Calculated properties

- 2H-molybdenum(IV) sulfide, Ca$_{Mo}$: HSE06 hybrid DFT (remark: this charge state isn't settled) distance from the Ca atom to its nearest neighbour, S (charge -4) 2.57 Å, displacement of the Ca atom from the lattice site (charge -4) 0.02 Å